AM05 predicts that AgAl2MgPd in P-1, #2 (remark: doubtful: it includes the strain energy of another functional's geometry) has a heat of formation of -0.35 eV/atom.
DFT (r2SCAN) predicts that AgAuSn2 in P2_1/m, #11 (remark: doubtful: it relaxed to a cell whose proportions differ from the given one's by over 8%) has a heat of formation of 0.02 eV/atom.
hybrid DFT (HSE06) gives ScNbFeSiGe in Cm (remark: doubtful: it includes the strain energy of another functional's geometry) a heat of formation of -0.36 eV/atom.
DFT (PBEsol) gives InNTi2 MAX phase a heat of formation of -1.22 eV/atom.
DFT-LDA gives CaMg4Pd2 in P4_2/mnm, #136 (remark: doubtful: it includes the strain energy of another functional's geometry) a heat of formation of -0.46 eV/atom.
vdW-DF-cx gives ScInCrWO8 in P3m1 (remark: doubtful: it includes the strain energy of another functional's geometry) a heat of formation of -2.31 eV/atom.
DFT (PBEsol) predicts that HfIr3Sc2 in P4/mmm, #123 has a heat of formation of -0.98 eV/atom.
MS-B86bl gives a 2D form of Se5V in Cmcm, #63 (1-layer) (remark: doubtful: it includes the strain energy of another functional's geometry) a heat of formation of -0.35 eV/atom.
GAM predicts that BeBr3Tl in C2/m, #12 (remark: doubtful: it includes the strain energy of another functional's geometry) has a heat of formation of -0.90 eV/atom.
PET-OMat-S (machine-learned potential) gives LaFe2Si in R3m a heat of formation of -0.37 eV/atom.
hybrid DFT (HSE06) gives SeZr3 in I-4, #82 (remark: doubtful: it includes the strain energy of another functional's geometry) a heat of formation of -0.80 eV/atom.
DFT (r2SCAN) predicts that GaIn3P3Sb in Amm2, #38 has a heat of formation of -0.33 eV/atom.
DFT (r2SCAN) gives Sc4Y in I4/mmm, #139 a heat of formation of 0.07 eV/atom.
WC gives Ca5NbO6 in C2/m, #12 (remark: doubtful: it includes the strain energy of another functional's geometry) a heat of formation of -2.83 eV/atom.
hybrid DFT (HSE06) gives CuSe3SrY in Cmcm, #63 a heat of formation of -1.79 eV/atom.
DFT (PBEsol) predicts that BiO3Sc in Pnma, #62 has a heat of formation of -2.43 eV/atom.